{"compound": "monoclinic WP2", "system": "(1 0 0) face, film thickness 3.7 Å", "method": "optB88-vdW", "remark": "doubtful: it includes the strain energy of another functional's geometry", "surface energy γ [J/m2]": 1.68}
{"compound": "PbFCl-type BaFCl", "system": "(1 0 0) face, film thickness 6.5 Å", "method": "DFT (PBEsol)", "surface energy γ [J/m2]": 0.49}
{"compound": "MgCo3O4", "space_group": "C2/m", "system": "(100) surface, 14.3 Å film", "method": "rigid-ion Morse (force field)", "remark": "not the ground state", "surface energy γ [J/m2]": 2.51}
{"compound": "HfOS", "space_group": "P2_13", "system": "(0 0 1) face, film thickness 8.4 Å", "method": "DFT (PBEsol)", "surface energy γ [J/m2]": 1.59}
{"compound": "BiSi2NbO8", "space_group": "I-4m2", "system": "(1 0 0) face, film thickness 10.3 Å", "method": "DFT (PBE)", "surface energy γ [J/m2]": 0.35}
{"compound": "Hf2CO", "space_group": "R-3m", "system": "(10-10) face, film thickness 5.6 Å", "method": "DFT (PBE)", "remark": "doubtful: it includes the strain energy of another functional's geometry", "surface energy γ [J/m2]": 2.60}
{"compound": "K2PtC2", "space_group": "P-3m1", "system": "(11-20) surface, 7.6 Å film", "method": "TPSS", "remark": "doubtful: it includes the strain energy of another functional's geometry", "surface energy γ [J/m2]": 0.36}
{"compound": "TaNbN", "space_group": "P4/nmm", "system": "(100) surface, 6.2 Å film", "method": "DFT (PBEsol)", "surface energy γ [J/m2]": 2.70}
{"compound": "TaNbTe8", "space_group": "P422", "system": "(100) surface, 19.4 Å film", "method": "DFT (PBEsol)", "surface energy γ [J/m2]": 0.14}
{"compound": "tantalum niobium silicide Ta2NbSi6", "space_group": "C222", "system": "(0 0 1) face, film thickness 13.2 Å", "method": "PET-OMAD-S (machine-learned potential)", "surface energy γ [J/m2]": 2.29}
{"compound": "CaNiZnP2", "space_group": "I-4m2", "system": "(100) surface, 3.9 Å film", "method": "DFT (PBEsol)", "surface energy γ [J/m2]": 0.90}
{"compound": "MnP-type PdSi", "space_group": "Pnma", "system": "(100) surface, 5.5 Å film", "method": "DFT (PBEsol)", "surface energy γ [J/m2]": 1.78}
{"compound": "Ti3Nb2N5", "space_group": "Immm", "system": "(001) surface, 7.6 Å film", "method": "DFT (PBEsol)", "surface energy γ [J/m2]": 2.81}
{"compound": "tantalum oxide Ta2O5", "space_group": "Cmmm", "system": "(0 1 0) face, film thickness 13.1 Å", "method": "vdW-DF-cx", "remark": "doubtful: it includes the strain energy of another functional's geometry", "surface energy γ [J/m2]": 0.95}
{"compound": "TlSbTe2", "space_group": "R-3m", "system": "(11-20) face, film thickness 11.2 Å", "method": "WC", "remark": "doubtful: it includes the strain energy of another functional's geometry", "surface energy γ [J/m2]": 0.40}
{"compound": "TiTaGe2Si2", "space_group": "F222", "system": "(1 1 0) face, film thickness 8.4 Å", "method": "vdW-DF", "remark": "doubtful: it includes the strain energy of another functional's geometry", "surface energy γ [J/m2]": 1.77}
{"compound": "Co-Ag compound CoAg", "space_group": "P4/nmm", "system": "(1 1 0) face, film thickness 7.7 Å", "method": "DFT (PBE)", "remark": "doubtful: it includes the strain energy of another functional's geometry", "surface energy γ [J/m2]": 1.32}
{"compound": "Zn2SSe", "space_group": "P3m1", "system": "(11-20) surface, 5.9 Å film", "method": "DFT (r2SCAN)", "remark": "doubtful: it includes the strain energy of another functional's geometry", "surface energy γ [J/m2]": 0.44}
{"compound": "Ag-Sn compound AgSn2", "space_group": "I4/mmm", "system": "(1 1 0) face, film thickness 4.6 Å", "method": "PET-MAD-S 1.6 (machine-learned potential)", "surface energy γ [J/m2]": 0.41}
{"compound": "monoclinic HfO2", "space_group": "P21/c", "system": "(010) surface, 10.3 Å film", "method": "DFT (PBE)", "remark": "doubtful: it includes the strain energy of another functional's geometry", "surface energy γ [J/m2]": 2.62}
{"compound": "TiVC2", "space_group": "P4/mmm", "system": "(110) surface, 8.4 Å film", "method": "DFT (r2SCAN)", "surface energy γ [J/m2]": 1.42}
{"compound": "K2S", "space_group": "Fm-3m", "system": "(111) surface, 12.7 Å film", "method": "DFT (r2SCAN)", "surface energy γ [J/m2]": 0.20}
{"compound": "Hf2CN", "space_group": "P4/mmm", "system": "(1 1 0) face, film thickness 9.1 Å", "method": "DFT (LDA)", "remark": "doubtful: it includes the strain energy of another functional's geometry", "surface energy γ [J/m2]": 1.90}
{"compound": "orthorhombic TiNiSi", "space_group": "Pnma", "system": "(0 0 1) face, film thickness 7.0 Å", "method": "PET-OMat-S (machine-learned potential)", "surface energy γ [J/m2]": 2.39}
{"compound": "Ti-W compound Ti2W3", "space_group": "C2/m", "system": "(1 0 0) face, film thickness 19.3 Å", "method": "PET-OMAD-S (machine-learned potential)", "surface energy γ [J/m2]": 3.32}
{"compound": "B1 LuN", "system": "(0 0 1) face, film thickness 14.3 Å", "method": "PBE+D3(BJ)", "surface energy γ [J/m2]": 1.65}
{"compound": "ruthenium palladium nickel germanide RuPd2NiGe2", "space_group": "P-4m2", "system": "(0 0 1) face, film thickness 6.4 Å", "method": "MACE-MPA-0 (machine-learned potential)", "surface energy γ [J/m2]": 1.14}
{"compound": "zinc-blende AlAs", "space_group": "F-43m", "system": "(1 1 0) face, film thickness 10.1 Å", "method": "PW91", "surface energy γ [J/m2]": 0.73}
{"compound": "Li-Mg compound Li2Mg", "space_group": "Cmcm", "system": "(1 0 0) face, film thickness 9.8 Å", "method": "r2SCAN+D3(BJ)", "surface energy γ [J/m2]": 0.74}
{"compound": "Ga2PAs", "space_group": "P3m1", "system": "(11-20) face, film thickness 7.8 Å", "method": "PET-OMAD-S (machine-learned potential)", "surface energy γ [J/m2]": 0.67}
{"compound": "nickel boride Ni2B", "space_group": "I4/mcm", "system": "(1 0 1) face, film thickness 4.9 Å", "method": "DFT (PBE)", "surface energy γ [J/m2]": 2.21}
{"compound": "ZrTiGe2Si2", "space_group": "C2", "system": "(100) surface, 10.9 Å film", "method": "DFT (PBEsol)", "surface energy γ [J/m2]": 1.69}